Formula & Case & Theory & Remark & Activation barrier from the adsorbed reactant [eV] \\
\hline
BOC(CF3)(CHC(CF3)(O))* → hfac* + B* on the Ir(111) surface & hfac: hexafluoroacetylacetonate & RPBE//rev-vdW-DF2 & the barrier may be too low, as DFT didn't follow the whole path; a much lower path may exist & 1.50 \\